Simulation summary

compound & system & theory & remark & ΔE between final and initial polarization states, E$_{final}$ − E$_{initial}$, with dopants kept on their original sites [meV per formula unit] & spontaneous polarisation along c, taken as half the switched charge [μC/cm2] \\
\hline
ZrO$_{2}$:Sr (Pca2₁, 3.12% cation-site substitution, 1.56% of O sites vacant for charge balance) & Zr$_{31}$SrO$_{63}$ SQS (one configuration), (001) film strained biaxially by +3%, collective polarization reversal with role reversal of polar and spacer layers & r2SCAN+rVV10 & not checked against measurements & 9.8 & 35.9 \\
Hf$_{0.5}$Zr$_{0.5}$O$_{2}$:(In,Ta) in the polar Pca2₁ phase, on 6.25% and 6.25% of cation sites respectively & unstressed, a single quasi-random Hf$_{14}$Zr$_{14}$In$_{2}$Ta$_{2}$O$_{64}$ supercell, uniform P reversal in which polar and spacer layers trade places & r2SCAN & not checked against measurements & 0.7 & 51.5 \\